Computed values

a mean-field microkinetic model on optB88-vdW//rev-vdW-DF2 (worse than guessing on published processes) gives Al3Ti deposition by thermal ALD with successive exposures of aluminum-terminated Al3Ti(110) to Ti(C6H6)2, Al(N(CH3)2)3 and H2 (doses: 10 Pa for 2 s then 100 Pa for 10 s then 100 Pa for 10 s, with 5 s purges) (remark: this model missed its lab check; the model has no sink for the precursor's carbon, so any that stays limits growth; saturation is unsure, as dense layers rebuild the surface; no growth of Al3Ti, with solid AlN favoured; that may be false, as this functional puts deposition too far uphill; not yet steady) a net Al growth per cycle (200 °C) of 0.00 atoms/nm², a net Ti growth per cycle (200 °C) of 0.00 atoms/nm², a net Al growth per cycle (300 °C) of 0.022 atoms/nm², a net Ti growth per cycle (300 °C) of 0.00 atoms/nm², a net Al growth per cycle (400 °C) of 0.15 atoms/nm² and a net Ti growth per cycle (400 °C) of 0.00 atoms/nm².